| Crystal | Case | Method | Remark | log10 uptake-rate ratio, Ru(0001) vs. bare Al2O3, at 350 °C |
|---|---|---|---|---|
| uncovered Ru(0001) versus uncovered amorphous Al2O3 | initial uptake of (1-ethyl-1,4-cyclohexadiene)(ethylbenzene)ruthenium with no inhibitor, precursor at 10 Pa | transition-state theory on rev-vdW-DF2//r²SCAN+rVV10 (no better than guessing on published processes) | this method missed its lab check on sticking probabilities; first steps on ideal surfaces, not a film's selectivity; one patch of a glass that a learned potential made; this approach missed its lab check on selectivity; uptake on Ru(0001) may be too high; uptake on bare Al2O3 is rough | 6.5 |